Relaxed structures from a DFT study of interstitial W in Zn4SeS3 (P-43m)

They can include metastable forms and reference structures, such as a clean host or a free molecule. Learned potentials proposed many of the starting structures, and made any amorphous part.

A periodic cell (S18Se6WZn24), relaxed in DD-RSH-CAM with forces of up to 0.23 eV/Å left:
49
Lattice="-5.4591 -5.4591 5.4591 -5.4591 5.4591 5.4591 -5.4591 0 -10.9182" pbc="T T T"
Zn -6.908 1.333 -6.86
S -8.1 -2.873 -5.727
S -8.228 2.685 -5.526
Se -10.907 -5.401 -5.435
Se -10.908 -0.023 -5.425
Se -5.526 -0.027 -5.397
Zn -9.541 1.459 -4.079
Zn -4.069 1.332 -4.008
Zn -9.742 -3.914 -3.922
Zn -7.038 -1.145 -3.851
S -10.907 2.805 -2.792
S -2.706 -0.02 -2.704
S -5.414 2.684 -2.699
S -11.113 -2.616 -2.604
S -8.366 0.216 -2.544
Zn -8.765 -2.163 -2.163
Zn -12.215 1.286 -1.65
Zn -4.04 -1.386 -1.364
Zn -14.969 -1.348 -1.389
Zn -6.828 1.452 -1.364
Zn -9.575 4.045 -1.335
Zn -7.032 -3.864 -1.148
Se -5.479 -0.027 0.006
S -8.108 2.811 -0.009
Se -11.026 0.118 0.118
S -8.367 -2.577 0.21
Zn -12.242 -1.62 1.31
Zn -9.247 1.287 1.293
Zn -1.416 -1.355 1.372
Zn -4.08 1.403 1.391
Zn -6.806 4.102 1.424
Zn -6.817 -1.422 1.465
W -12.581 1.713 1.707
S -13.587 -0.244 2.625
S -10.605 2.605 2.635
S -5.433 -2.758 2.747
S -2.769 -0.019 2.707
S -5.437 2.751 2.742
S -8.087 -0.022 2.796
Zn -9.552 -1.343 4.032
Zn -6.87 -4.05 4.063
Zn -4.081 -1.391 4.066
Zn -6.804 1.422 4.09
S -8.249 -2.737 5.412
Se -10.968 0.073 5.417
S -8.165 2.733 5.462
Zn -6.929 -1.433 6.797
Zn -9.53 1.416 6.822
S -8.238 -0.032 8.091

A periodic cell (S18Se6WZn24, charge -1, net moment 3 μB), relaxed in DD-RSH-CAM:
49
Lattice="-5.4591 -5.4591 5.4591 -5.4591 5.4591 5.4591 -5.4591 0 -10.9182" pbc="T T T"
Zn -6.875 1.475 -6.88
S -8.46 -3.059 -5.788
Se -5.426 0.133 -5.497
S -8.212 2.766 -5.489
Se -10.89 0.019 -5.432
Zn -9.563 1.529 -4.061
Zn -9.663 -4.128 -3.956
Zn -6.914 -1.001 -3.991
S -10.977 -2.663 -2.716
S -2.739 0.037 -2.71
S -10.997 2.768 -2.718
S -8.308 0.297 -2.601
Zn -8.626 -2.104 -2.299
Zn -12.303 1.263 -1.536
Zn -4.025 -1.35 -1.358
Zn -6.855 1.529 -1.341
Zn -9.6 3.982 -1.302
Zn -6.998 -4.11 -1.248
Se -10.922 0.024 0.011
Se -5.475 0.028 -0.011
S -8.243 -2.647 0.063
S -8.192 2.766 0.1
Zn -9.506 -3.994 1.426
Zn -12.292 -1.42 1.369
Zn -6.815 -1.433 1.382
Zn -1.467 -1.389 1.427
Zn -9.393 1.275 1.4
Zn -4.081 1.421 1.393
W -12.418 1.963 1.516
Zn -6.867 4.059 1.493
S -5.449 -2.741 2.715
S -2.751 0.05 2.734
S -10.901 -2.695 2.752
S -13.686 -0.175 2.757
S -8.086 -0.078 2.772
S -5.468 2.708 2.768
S -10.589 2.396 3.036
Zn -4.082 -1.35 4.029
Zn -6.836 -4.049 4.062
Zn -9.524 -1.365 4.067
Zn -6.865 1.393 4.102
S -8.209 -2.75 5.426
Se -10.96 -0.058 5.51
S -8.194 2.719 5.497
Se -5.522 5.407 5.466
Zn -6.852 -1.445 6.788
Zn -9.545 1.376 6.843
S -8.218 -0.09 8.079
Zn -9.53 -1.37 9.507

A periodic cell (S18Se6WZn24, charge -2), relaxed in DD-RSH-CAM with forces of up to 0.18 eV/Å left:
49
Lattice="-5.4591 -5.4591 5.4591 -5.4591 5.4591 5.4591 -5.4591 0 -10.9182" pbc="T T T"
Se -5.479 0.002 -10.849
Zn -6.896 1.437 -6.993
Zn -9.546 -1.405 -6.811
S -8.228 -2.943 -5.701
Se -5.358 0.203 -5.598
S -8.251 2.64 -5.571
Se -10.937 -0.006 -5.431
Zn -6.701 -1.229 -4.158
Zn -9.557 1.449 -4.061
Zn -9.587 -3.947 -3.973
Zn -12.299 4.036 -3.989
S -8.162 0.158 -2.794
S -11.012 -2.604 -2.723
S -10.906 2.73 -2.686
S -2.776 -0.05 -2.635
S -5.434 2.659 -2.64
Zn -8.55 -2.151 -2.253
Zn -12.248 1.185 -1.489
Zn -9.462 4.191 -1.52
Zn -6.904 1.392 -1.348
Zn -4.075 -1.426 -1.231
Zn -6.977 -3.89 -1.1
S -8.144 2.888 -0.071
Se -10.87 0.011 0.07
Se -5.526 -0.014 0.075
S -8.282 -2.555 0.234
Zn -10.161 2.362 0.786
Zn -12.142 -1.691 1.192
Zn -4.111 1.405 1.42
Zn -9.473 -4.039 1.489
Zn -6.886 4.023 1.529
Zn -6.875 -1.369 1.602
W -12.391 1.748 1.763
S -13.538 -0.297 2.412
S -2.777 -0.033 2.718
S -5.459 -2.78 2.795
S -8.217 0.02 2.758
S -5.495 2.687 2.809
S -10.45 2.249 3.177
Zn -9.551 -1.305 4.036
Zn -6.888 -4.085 4.116
Zn -6.951 1.334 4.089
Zn -4.099 4.08 4.085
S -8.271 -2.75 5.444
Se -11.021 -0.05 5.552
S -8.144 2.7 5.585
Zn -6.926 -1.434 6.793
Zn -9.576 1.373 6.858
S -8.257 -0.075 8.124

A periodic cell (S18Se6WZn24, charge -3, net moment 1 μB), relaxed in DD-RSH-CAM with forces of up to 0.19 eV/Å left:
49
Lattice="-5.4591 -5.4591 5.4591 -5.4591 5.4591 5.4591 -5.4591 0 -10.9182" pbc="T T T"
Se -5.493 0.024 -10.87
Zn -6.908 1.452 -7.003
Zn -9.529 -1.43 -6.809
S -8.243 -2.976 -5.732
Se -5.375 0.221 -5.601
S -8.266 2.652 -5.581
Se -10.92 -0.009 -5.431
Zn -6.691 -1.231 -4.131
Zn -9.562 -3.942 -3.959
Zn -9.568 1.483 -4.049
Zn -12.28 4.055 -3.986
S -8.191 0.198 -2.771
S -11.024 -2.607 -2.735
S -2.804 -0.029 -2.65
S -10.921 2.741 -2.658
S -5.459 2.695 -2.643
Zn -8.51 -2.135 -2.26
Zn -12.224 1.162 -1.455
Zn -9.447 4.178 -1.471
Zn -4.106 -1.467 -1.298
Zn -6.907 1.413 -1.349
Zn -6.981 -3.95 -1.138
Se -5.515 -0.02 0.041
S -8.121 2.879 -0.029
Se -10.842 0.005 0.108
S -8.264 -2.573 0.225
Zn -10.143 2.411 0.867
Zn -12.184 -1.62 1.203
Zn -4.119 1.401 1.407
Zn -9.506 -4.005 1.477
Zn -6.851 -1.39 1.568
Zn -6.885 4.033 1.555
W -12.386 1.785 1.781
S -13.684 -0.32 2.355
S -8.178 -0.011 2.749
S -2.79 -0.027 2.715
S -5.445 -2.787 2.775
S -5.497 2.673 2.818
S -10.356 2.105 3.245
Zn -9.556 -1.289 4.024
Zn -6.893 -4.081 4.086
Zn -6.961 1.329 4.101
Zn -4.109 4.096 4.081
S -8.282 -2.755 5.421
Se -11.006 -0.067 5.574
S -8.129 2.722 5.582
Zn -6.927 -1.445 6.777
Zn -9.548 1.375 6.846
S -8.243 -0.083 8.118

A periodic cell (S18Se6WZn24, charge -4), relaxed in DD-RSH-CAM:
49
Lattice="-5.4591 -5.4591 5.4591 -5.4591 5.4591 5.4591 -5.4591 0 -10.9182" pbc="T T T"
Zn -6.963 1.343 -6.909
S -8.39 -2.469 -5.793
Se -5.482 -0.052 -5.551
S -8.226 2.668 -5.519
Zn -9.563 1.375 -4.168
Zn -7.034 -1.552 -4.121
Zn -4 1.206 -4.119
Zn -9.57 -3.86 -4.036
S -10.8 2.845 -2.866
S -8.288 -0.007 -2.755
S -11.101 -2.69 -2.735
S -2.711 -0.151 -2.743
S -13.522 0.12 -2.742
S -5.269 2.316 -2.52
Zn -7.319 -3.311 -2.016
Zn -9.369 4.162 -1.55
Zn -4.063 -1.503 -1.389
Zn -9.692 -1.38 -1.423
Zn -12.093 1.607 -1.396
Zn -6.954 1.24 -1.314
Zn -13.932 -0.328 -0.401
S -8.285 -2.775 -0.029
Se -5.501 -0.145 0.039
S -8.164 2.753 -0.046
Se -10.695 -0.411 0.481
Zn -10.259 2.317 0.757
W -12.547 1.306 1.085
Zn -1.402 -1.376 1.34
Zn -6.975 -1.501 1.415
Zn -4.206 1.436 1.41
Zn -12.135 -2.052 1.484
Zn -6.707 3.934 1.452
S -5.572 -2.893 2.618
S -2.816 -0.013 2.633
S -8.177 -0.136 2.739
S -13.084 -0.407 2.797
S -5.431 2.691 2.865
S -10.425 2.124 3.117
Zn -4.361 -1.339 3.801
Zn -6.965 1.368 3.964
Zn -6.943 -4.123 4.063
Zn -9.591 -1.357 4.064
Se -5.562 -0.02 5.429
Se -5.501 -5.411 5.453
S -8.273 -2.784 5.454
Se -11.028 -0.035 5.454
S -8.165 2.687 5.53
Zn -7.012 -1.395 6.825
Zn -9.536 1.232 6.803

A periodic cell (S18Se6WZn24, charge +6), relaxed in DD-RSH-CAM with forces of up to 0.19 eV/Å left:
49
Lattice="-5.4591 -5.4591 5.4591 -5.4591 5.4591 5.4591 -5.4591 0 -10.9182" pbc="T T T"
Zn -6.981 1.392 -6.904
Se -5.417 0.11 -5.553
S -8.259 2.72 -5.513
S -8.107 -2.784 -5.365
Se -10.894 -0.076 -5.422
Zn -10.035 -4.002 -4.075
Zn -6.878 -0.921 -4.059
Zn -9.556 1.401 -4.137
Zn -4.076 1.381 -3.981
S -5.597 -2.785 -2.819
S -2.707 0 -2.782
S -10.895 2.777 -2.807
S -11.066 -2.616 -2.671
S -8.268 0.123 -2.656
S -5.441 2.718 -2.689
Zn -12.334 1.358 -1.859
Zn -9.329 -1.605 -1.657
Zn -6.794 1.405 -1.356
Zn -3.7 -1.115 -1.104
Zn -9.804 3.742 -1.102
Zn -6.912 -4.017 -0.925
Se -5.491 -0.059 -0.018
Se -10.959 0.071 0.032
S -8.103 2.788 -0.006
S -8.324 -2.625 0.087
Zn -1.437 -1.386 1.344
Zn -4.098 1.415 1.34
Zn -12.31 -1.779 1.359
Zn -6.838 -1.404 1.433
W -12.316 1.406 1.371
Zn -9.069 1.376 1.425
Zn -6.768 4.075 1.48
S -2.721 0.013 2.645
S -13.587 0.143 2.626
S -5.48 -2.784 2.684
S -5.449 2.679 2.725
S -8.117 -0.042 2.813
Zn -4.372 -1.101 3.675
Zn -6.892 -4.026 4.024
Zn -4.103 4.037 3.999
Zn -9.49 -1.414 4.055
Zn -6.772 1.394 4.108
S -8.23 -2.769 5.41
Se -5.506 5.419 5.368
Se -10.883 -0.048 5.451
S -8.148 2.669 5.459
Zn -6.987 -1.401 6.749
Zn -9.545 1.427 6.807
S -8.285 -0.044 8.114

A periodic cell (S18Se6WZn24, net moment 2 μB), relaxed in DD-RSH-CAM with forces of up to 0.16 eV/Å left:
49
Lattice="-5.4591 -5.4591 5.4591 -5.4591 5.4591 5.4591 -5.4591 0 -10.9182" pbc="T T T"
Zn -6.845 1.407 -6.889
Zn -9.49 -1.366 -6.831
S -8.32 -3.011 -5.623
S -8.206 2.714 -5.534
Se -10.885 0.006 -5.431
Se -5.537 0.002 -5.421
Zn -9.784 -4.175 -4.132
Zn -9.574 1.526 -4.076
Zn -4.146 1.382 -3.995
Zn -7.051 -1.058 -3.867
S -10.915 -2.728 -2.732
S -2.732 0.038 -2.732
S -10.979 2.788 -2.719
S -8.396 0.278 -2.549
Zn -8.671 -2.101 -2.123
Zn -12.292 1.275 -1.534
Zn -6.835 1.479 -1.37
Zn -3.941 -1.327 -1.302
Zn -9.593 4.051 -1.338
Zn -7.069 -3.925 -1.12
Se -5.49 -0.023 -0.015
S -8.126 2.827 -0.016
Se -10.967 0.082 0.092
S -8.369 -2.584 0.23
Zn -12.315 -1.491 1.335
Zn -9.221 1.261 1.28
Zn -1.468 -1.402 1.422
Zn -4.084 1.392 1.367
Zn -6.843 4.107 1.436
Zn -6.785 -1.449 1.463
W -12.365 1.853 1.773
S -13.743 -0.114 2.573
S -2.751 0.023 2.724
S -10.434 2.618 2.726
S -5.471 2.713 2.703
S -5.386 -2.751 2.764
S -10.931 -2.695 2.762
S -8.07 -0.053 2.788
Zn -6.88 -4.011 4.031
Zn -9.54 -1.342 4.048
Zn -6.822 1.409 4.088
S -8.225 -2.725 5.431
Se -10.98 0.045 5.432
Se -5.59 5.348 5.35
S -8.178 2.684 5.498
Zn -6.832 -1.453 6.807
Zn -9.533 1.359 6.851
S -8.196 -0.086 8.093
Zn -9.517 -1.414 9.465

A periodic cell (S18Se6WZn24, charge -2, net moment 2 μB), relaxed in DD-RSH-CAM with forces of up to 0.11 eV/Å left:
49
Lattice="-5.4591 -5.4591 5.4591 -5.4591 5.4591 5.4591 -5.4591 0 -10.9182" pbc="T T T"
Zn -6.88 -1.436 -9.443
Zn -6.886 1.495 -6.979
Zn -9.507 -1.406 -6.813
S -8.298 -3.012 -5.662
Se -5.402 0.231 -5.575
S -8.243 2.701 -5.546
Se -10.899 0.002 -5.43
Zn -9.67 -4.1 -4.089
Zn -6.707 -1.157 -4.058
Zn -9.57 1.504 -4.048
S -10.922 -2.665 -2.772
S -2.826 -0.029 -2.671
S -8.218 0.216 -2.739
S -5.466 2.733 -2.64
S -10.947 2.751 -2.647
Zn -8.525 -2.121 -2.233
Zn -9.502 4.203 -1.466
Zn -12.238 1.157 -1.431
Zn -4.097 -1.473 -1.311
Zn -6.885 1.417 -1.348
Zn -6.982 -4.016 -1.089
S -8.098 2.927 -0.073
Se -5.508 -0.035 0.026
Se -10.816 -0.001 0.095
S -8.255 -2.6 0.199
Zn -10.115 2.432 0.767
Zn -12.206 -1.544 1.251
Zn -4.108 1.382 1.389
Zn -9.533 -3.985 1.481
Zn -6.846 -1.39 1.558
Zn -6.885 4.03 1.57
W -12.307 1.843 1.761
S -13.655 -0.18 2.467
S -8.191 -0.002 2.721
S -2.763 -0.001 2.733
S -5.433 -2.78 2.791
S -5.497 2.641 2.794
S -10.425 2.092 3.235
Zn -9.521 -1.293 4.036
Zn -4.098 4.051 4.03
Zn -6.914 -4.075 4.064
Zn -6.952 1.304 4.092
S -8.252 -2.751 5.439
Se -5.561 5.377 5.43
Se -10.985 -0.092 5.593
S -8.158 2.688 5.564
Zn -6.866 -1.454 6.787
Zn -9.544 1.358 6.872
S -8.208 -0.099 8.122

A periodic cell (S18Se6WZn24, charge +1, atomic moments summing to 0.9 μB), relaxed in r2SCAN with forces of up to 0.14 eV/Å left:
49
Lattice="-5.4591 -5.4591 5.4591 -5.4591 5.4591 5.4591 -5.4591 0 -10.9182" pbc="T T T"
Zn -6.862 -1.375 -9.477
Zn -6.873 1.367 -6.875
S -8.169 -2.667 -5.478
Se -5.411 -0.058 -5.515
S -8.188 2.702 -5.462
Se -10.902 0.006 -5.426
Se -10.899 5.437 -5.445
Zn -9.521 -4.015 -4.119
Zn -9.545 1.437 -4.02
Zn -6.973 -1.291 -3.912
S -10.919 -2.766 -2.741
S -5.412 -2.672 -2.727
S -2.713 0.012 -2.706
S -8.233 0.052 -2.672
S -5.456 2.706 -2.739
S -10.876 2.788 -2.621
Zn -9.313 4.277 -1.633
Zn -12.463 1.218 -1.451
Zn -6.791 -4.01 -1.392
Zn -9.486 -1.478 -1.439
Zn -4.015 -1.36 -1.365
Zn -6.877 1.434 -1.369
S -8.31 2.799 -0.064
S -8.184 -2.762 0.004
Se -10.876 -0.085 -0.042
Se -5.485 0.01 0.001
W -10.902 2.708 -0.01
Zn -9.507 -4.102 1.418
Zn -12.288 -1.454 1.363
Zn -6.844 -1.438 1.39
Zn -4.086 1.415 1.386
Zn -6.912 4.062 1.407
Zn -9.453 1.217 1.538
S -13.498 0.136 2.584
S -5.438 -2.733 2.739
S -2.743 0.024 2.712
S -5.489 2.727 2.713
S -8.123 -0.062 2.797
Zn -4.057 -1.352 4.031
Zn -6.82 -4.06 4.074
Zn -9.526 -1.437 4.079
Zn -6.828 1.417 4.104
Zn -4.079 4.018 4.067
Se -10.935 -0.026 5.448
S -8.18 -2.753 5.456
S -8.165 2.739 5.488
Zn -6.845 -1.436 6.84
Zn -9.547 1.412 6.82
S -8.249 -0.062 8.126
